Simulation summary

crystal, symmetry, theory, result
K₂Pt₅Br₁₂, No. 2, DFT-HSE06, calculated energy band gap 2.23 eV
NiC₂N₂H₈(C₂O₄), No. 12, r²SCAN+rVV10, net magnetization 0.00 μ_B/atom
NiThSe₃, No. 62, DFT-r2SCAN, maximal altermagnetic spin-splitting energy 0.21 eV; mean altermagnetic spin-splitting energy ⟨ΔE⟩ 0.028 eV; energy gain of the most stable altermagnetic configuration over the lowest non-altermagnetic one 24.4 meV per magnetic atom
Ba₃Fe₂O₇, No. 64, DFT-HSE06, volume 14.1 Å3/atom
CsPrPt₂, No. 166, DFT-r2SCAN, volume 32.0 Å3/atom
Na₃Co₂SiO₆, No. 12, DFT-r2SCAN, net magnetization 0.00 μ_B/atom
Th2Ge, I4/mcm, DFT-r2SCAN, net magnetization 0.00 μ_B/atom
vanadia (V₂O₅), No. 12, an optimally tuned hybrid (PBE-based), calculated difference between the minimum direct gap and the fundamental gap with the optimally tuned hybrid functional 0.41 eV; optimally tuned short-range exact-exchange fraction 20.5 %; mean-square spread of the Wannier orbital chosen for optimal tuning 1.02 Å²